crystal, theory, remark, harmonic free energy of adsorption at 10 Pa (200 °C) [eV], harmonic free energy of adsorption at 10 Pa (300 °C) [eV], harmonic free energy of adsorption at 10 Pa (400 °C) [eV]
RuF3 adsorbate on Ru(0001), RPBE//rev-vdW-DF2, "the same calculation in rev-vdW-DF2 missed its lab check on binding energies; some starts fell apart, so it may be short-lived", -1.68, -1.38, -1.08